First-principles data

At the r2SCAN+rVV10 level, Zn7BeTe8 [F-43m] shows a shear modulus of 27 GPa and a Young's modulus of 68 GPa.